Computed values

r²SCAN on HSE06 geometries predicts that an aluminum–nitrogen divacancy in w-aluminum nitride (charge -1, spin 1/2, about Cs symmetry, nucleus: Al with 4 N at 1.85 to 1.91 Å, 3.03 Å from the atom with the most spin, mean of 2 alike) (remark: the isotropic part lacks core polarization) has an isotropic ²⁷Al HFCC of 12.1 MHz and a ²⁷Al anisotropic hyperfine constant b (A∥ = a + 2b) of 1.00 MHz.
DD-PBE0 on HSE06 geometries predicts that C on Al's site next to a vacancy of Al in alpha-Al2O3 (R-3c) (charge -1, spin 1/2, about C1 symmetry, nucleus: Al with 6 O at 1.89 to 1.95 Å, part of the defect, 5.84 Å from the atom with the most spin) (remark: the isotropic part lacks core polarization) has an isotropic ²⁷Al HFCC of 0.00 MHz and a ²⁷Al anisotropic hyperfine constant b (A∥ = a + 2b) of 0.10 MHz.